First-principles data

Within MS2, Te₂MoO₉ (space group Cmmm, #65) (remark: doubtful) is found to have a directionally averaged hole effective mass (harmonic mean) of 1.585 m_0. AlBNP (space group P-6m2, #187) (+1.5% (0001) biaxial strain, out-of-plane dimension fixed) was studied in PBE+D3(BJ), where its calculated minimum direct energy gap equals 0.863 eV. BN (space group Fmm2, #42) was studied in SevenNet-l3i5 (machine-learned potential) (remark: doubtful: it includes the strain energy of another functional's geometry), where its relative energy vs. the P63/mmc polymorph equals 4.83 meV per atom. Fe₂Ni₂O (space group Cmmm, #65) (ε_[001] = +1.5%, uniaxial) was studied in DFT-PBE, where its DOS within ~0.2 eV of EF equals 0.712 states/eV per atom, its spin polarization around the Fermi energy equals -60.13 % and its largest atomic spin magnetic moment equals 2.953 μ_B. Within DFT-PBE, MgZnO₂ (space group R3m, #160) (under 3 GPa) is found to have a volume strain εV of -2.310 %. CoAu2Cu (space group C2/m) was studied in PET-OMat-S (machine-learned potential), where its lowest zone-center optical phonon frequency (negative if imaginary) equals 82.53 cm⁻¹. Within HSE03, marcasite-type OsP₂ is found to have a calculated minimum direct energy gap of 1.742 eV. FeCoNi2 (space group Fm-3m) was studied in DFT-r2SCAN, where its magnetic moment equals 1.6 Bohr magnetons per atom. Mo₄SSeTe₆ (space group Pm, #6) was studied in r²SCAN+D3(BJ), where its average volume per atom equals 24 Å3/atom. PtPdSi (space group F-43m, #216) was studied in DFT-PBE (remark: doubtful), where its DOS within ~0.2 eV of EF equals 1.172 states/eV per atom and its ⟨vF⟩ equals 3.419 10⁵ m/s. Within DFT-PBEsol, Eu₃CoO₄ (space group Pm-3m, #221) is found to have a calculated band gap of 0.0 eV. PtSSe (space group C2/m, #12) ((001)-plane biaxial strain: -2.4%) was studied in DFT-PBE, where its calculated band gap equals 0.0 eV. Ba3Ti2SnO9 (space group Cmmm) (-2% biaxial strain in the (001) plane) was studied in DFT-PBE, where its calculated band gap equals 2.3 eV. KNaHI (space group P4mm, #99) was studied in DFT-PBE, where its C33 equals 23.95 GPa, its C44 equals 1.05 GPa and its νH equals 0.348. Within AM05, Pt₂GeSi (space group P2₁/m, #11) ((001)-plane biaxial strain: -0.5%) is found to have an average volume per atom of 16 Å3/atom. Within DFT-PBEsol, Au2In (space group I4/mmm) (remark: without LO-TO splitting) is found to have a highest-frequency Γ mode without LO–TO splitting of 151 cm⁻¹. Within DFT-PBEsol, Co3NiSi8 (space group Cmmm) (at 5 GPa) is found to have an average volume per atom of 12 Å3/atom. ZnGeO₂ (space group P4mm, #99) (under 1 GPa) was studied in mBJ, where its directionally averaged hole effective mass (harmonic mean) equals 0.946 m_0. HfZrCN (space group P4/mmm, #123) (under 1.5 GPa) was studied in DFT-PBE, where its average volume per atom equals 12 Å3/atom. Cd3ZnS2Se2 (space group Pm) (+1.5% uniaxial strain along [010], other dimensions held) was studied in DFT-PBE, where its directionally averaged hole effective mass (harmonic mean) equals 0.242 m_0, its ΔE vs. the undeformed cell equals 0.982 meV per atom and its uniaxial stress (+ tensile, − compressive) equals 1.054 GPa. Mg₂GaAl₃O₈ (space group Cm, #8) (+1.5% strain along the [010] axis, no transverse cell relaxation) was studied in MACE-MPA-0 (machine-learned potential), where its ΔE vs. the undeformed cell equals 1.846 meV per atom and its uniaxial stress (+ tensile, − compressive) equals 3.783 GPa. Within MACE-MPA-0 (machine-learned potential), Ni2In-type MnNiGe (ε_[1-100] = -1.5%, uniaxial) is found to have an average volume per atom of 13 Å3/atom. BaSrPt₁₀ (space group P6/mmm, #191) (+2% (0001) biaxial strain, out-of-plane dimension fixed) was studied in DFT-PBEsol, where its calculated band gap equals 0.0 eV. Li3V3S5Se (space group Cm) was studied in PET-OMAD-S (machine-learned potential) (remark: without LO-TO splitting), where its highest-frequency Γ mode without LO–TO splitting equals 459 cm⁻¹. Within DFT-PBE, wurtzite CdS (space group P6₃mc, #186) (-2.4% (0001) biaxial strain, out-of-plane dimension fixed) is found to have a ΔE vs. the undeformed cell of 13.44 meV per atom and a mean in-plane normal stress in the tension-positive convention of -3.269 GPa. NaAs (space group P2₁2₁2₁, #19) (under 4 GPa) was studied in PET-OMat-S (machine-learned potential), where its average volume per atom equals 22 Å3/atom. InGa₄Al₃N₈ (space group Cm, #8) (ε_[001] = +2%, uniaxial) was studied in DFT-PBE, where its directionally averaged hole effective mass (harmonic mean) equals 0.639 m_0, its ΔE vs. the undeformed cell equals 3.800 meV per atom and its uniaxial stress (+ tensile, − compressive) equals 5.255 GPa. Within DFT-PBE, PdAuPb₄ (space group I422, #97) ((001)-plane biaxial strain: -2.4%) is found to have an average volume per atom of 25 Å3/atom. Cd4S3Se (space group R3m) (+2% biaxial strain in the (0001) plane, other dimensions held) was studied in PET-OMat-S+D3(BJ) (machine-learned potential), where its ΔE vs. the undeformed cell equals 8.025 meV per atom and its mean in-plane normal stress in the tension-positive convention equals 2.347 GPa. Within SevenNet-l3i5 (machine-learned potential), Cu2InAlO4 (space group C2/m) is found to have a bulk modulus B0 of 148 GPa. Within DFT-PBEsol, zinc-blende CuI is found to have a directionally averaged hole effective mass (harmonic mean) of 0.371 m_0. Measurements on it find a hole mass of 1.4 m_e (from emission band temperature shift, exciton-electron collision emission). NiNaF₃ (space group Pm-3m, #221) was studied in DFT-PBEsol (remark: doubtful), where its longitudinal wave velocity of the polycrystalline aggregate equals 5.931 km s⁻¹, its polycrystalline shear wave velocity equals 2.845 km s⁻¹ and its θD^el equals 419.3 K.